Crystal & Space group & Case & Method & Remark & ρλ along the a axis at constant λ [×10⁻¹⁶ Ω m²] & Resistivity–mean free path product for transport along c, constant-λ approximation [×10⁻¹⁶ Ω m²] & Direction-averaged ρ₀λ product (constant mean free path approximation) [×10⁻¹⁶ Ω m²] \\
\hline
D022 Al3Ta & I4/mmm & D022 structure & TASK & not checked against measurements & 69.1 & 54.8 & 63.5 \\